Calculated properties

DFT (PBEsol) predicts that monoclinic VMo2 (001) [C2/m] (d_slab = 13.1 Å) has a N(E) within ~0.2 eV of E_F of 0.699 states/eV per atom.
hybrid DFT (HSE06) predicts that monoclinic Mg2PdAu8 (110) [C2/m] (d_slab = 7.8 Å) has a N(E) within ~0.2 eV of E_F of 0.248 states/eV per atom.
DFT (r2SCAN) predicts that orthorhombic V2HfMoO8 (010) [Cmm2] (d_slab = 10.0 Å) has a N(E) within ~0.2 eV of E_F of 0.299 states/eV per atom, a spin polarization around the Fermi energy of 99.98 % and a maximum site-projected spin moment of 1.617 μ_B.
hybrid DFT (HSE06) predicts that orthorhombic WRh3 (100) [Pmmn] (d_slab = 6.5 Å) has a N(E) within ~0.2 eV of E_F of 0.767 states/eV per atom.
DFT (PBEsol) predicts that rhombohedral Pt4B (0001) [R-3m] (d_slab = 15.8 Å) has a N(E) within ~0.2 eV of E_F of 0.720 states/eV per atom.
AM05 predicts that rhombohedral LaYAsSb (11-20) [R3m] (d_slab = 10.8 Å) has a N(E) within ~0.2 eV of E_F of 0.366 states/eV per atom.
hybrid DFT (HSE06) predicts that monoclinic Ag2InSe2S (010) [Cc] (d_slab = 6.2 Å) has a N(E) within ~0.2 eV of E_F of 0.548 states/eV per atom.
hybrid DFT (HSE06) gives trigonal V2W [P-3m1] a N(E) within ~0.2 eV of E_F of 0.957 states/eV per atom and an avg. Fermi velocity v_F of 3.940 10⁵ m/s.
DFT (r2SCAN) gives the (10-10) surface of D019 WIr3 [P63/mmc] (19.0 Å film) (remark: doubtful) a N(E) within ~0.2 eV of E_F of 0.623 states/eV per atom.
DFT (r2SCAN) predicts that monoclinic NbIr (001) [P21/m] (d_slab = 9.8 Å) has a N(E) within ~0.2 eV of E_F of 0.720 states/eV per atom.
DFT (r2SCAN) predicts that tetragonal Ti3Au5 (110) [P4/mmm] (d_slab = 7.2 Å) has a N(E) within ~0.2 eV of E_F of 0.729 states/eV per atom, a spin polarization around the Fermi energy of 11.98 % and a maximum site-projected spin moment of 1.054 μ_B.
DFT (PBEsol) predicts that rhombohedral Mg5In (10-10) [R32] (d_slab = 6.3 Å) (remark: doubtful) has a N(E) within ~0.2 eV of E_F of 0.501 states/eV per atom.
optPBE-vdW gives the (110) surface of K2OsBr6 [C2/m] (11.7 Å film) a N(E) within ~0.2 eV of E_F of 0.700 states/eV per atom, a spin polarization around the Fermi energy of -99.96 % and a maximum site-projected spin moment of 1.430 μ_B.
hybrid DFT (HSE06) predicts that the (110) surface of LuZn2 [Imma] (9.1 Å film) has a N(E) within ~0.2 eV of E_F of 0.474 states/eV per atom.
hybrid DFT (HSE06) gives orthorhombic Zr3CAs (110) [Cmcm] (d_slab = 10.0 Å) a N(E) within ~0.2 eV of E_F of 0.503 states/eV per atom.
hybrid DFT (HSE06) gives trigonal NiSiP2 [P3m1] a N(E) within ~0.2 eV of E_F of 0.243 states/eV per atom and an avg. Fermi velocity v_F of 7.596 10⁵ m/s.
DFT (r2SCAN) predicts that tetragonal CaLa2Pt2 [P4/mbm] has a N(E) within ~0.2 eV of E_F of 0.777 states/eV per atom.
DFT (PBEsol) predicts that the (110) surface of Mn2RuSn [F-43m] (8.6 Å film) (remark: doubtful) has a N(E) within ~0.2 eV of E_F of 0.749 states/eV per atom, a spin polarization around the Fermi energy of 8.45 % and a maximum site-projected spin moment of 3.413 μ_B.
rev-vdW-DF2 gives a (111) film of Nb (about 11 Å thick, with Ti for the outermost Nb) a N(E) within ~0.2 eV of E_F of 1.362 states/eV per atom.
r2SCAN+SOC gives the (100) surface of HfZr2Ga2 [P4/mbm] (10.8 Å film) a N(E) within ~0.2 eV of E_F of 1.157 states/eV per atom.
hybrid DFT (HSE06) gives tetragonal Ba3O2 (110) [I41md] (d_slab = 8.2 Å) a N(E) within ~0.2 eV of E_F of 0.402 states/eV per atom.
DFT (PBEsol) predicts that monoclinic TiCoNi2Si2 (001) [P21/m] (d_slab = 13.9 Å) has a N(E) within ~0.2 eV of E_F of 0.684 states/eV per atom.
DFT (PBEsol) gives monoclinic Y8ZnAl2 (010) [C2/m] (d_slab = 7.6 Å) a N(E) within ~0.2 eV of E_F of 1.319 states/eV per atom.
hybrid DFT (HSE06) predicts that monoclinic Sr3Pd2Sn3 (010) [C2/m] (d_slab = 11.7 Å) has a N(E) within ~0.2 eV of E_F of 0.508 states/eV per atom.
hybrid DFT (HSE06) predicts that a slab cut parallel to the (100) plane of SrScP (~10 Å thick, indexed on the ordered crystal's axes, outermost Sc replaced by Zr) has a N(E) within ~0.2 eV of E_F of 0.609 states/eV per atom.
hybrid DFT (HSE06) predicts that hexagonal Nb4SnC2P [P-6m2] has a N(E) within ~0.2 eV of E_F of 0.359 states/eV per atom.
PBEsol+SOC gives orthorhombic Ta6Mo5Co (001) [Immm] (d_slab = 6.7 Å) a N(E) within ~0.2 eV of E_F of 1.076 states/eV per atom, a maximum site-projected spin moment of 1.012 μ_B and a largest magnitude of the atomic orbital moment μ_L of 0.074 μ_B.
vdW-DF gives tetragonal TiBi4 (101) [P4/mcc] (d_slab = 8.9 Å) (remark: doubtful: the average over energy may be far from the value at the Fermi level itself, and can even change the other way) a N(E) within ~0.2 eV of E_F of 0.573 states/eV per atom.
hybrid DFT (HSE06) gives hexagonal MgCu3Ga2 (10-10) [P63/mmc] (d_slab = 10.8 Å) a N(E) within ~0.2 eV of E_F of 0.229 states/eV per atom.
DFT-LDA predicts that monoclinic Mo3Al8 (100) [C2/m] (d_slab = 4.5 Å) has a N(E) within ~0.2 eV of E_F of 0.623 states/eV per atom.
rVV10 gives an isolated sheet of tetragonal Ni5AsTe2 [I4/mmm] (thickness of 3 layers) a N(E) within ~0.2 eV of E_F of 0.841 states/eV per atom.
DFT (r2SCAN) gives the (100) surface of MgLa2Co2 [C2/m] (8.7 Å film) a N(E) within ~0.2 eV of E_F of 0.744 states/eV per atom.